Calculated properties

Compound	Case	Method	Remark	Nearest-neighbor Ar-Ga distance (charge state +4) [Å]
corundum-type gallia	Ar in an interstitial position	HSE	the guest may have taken a host atom's site	2.31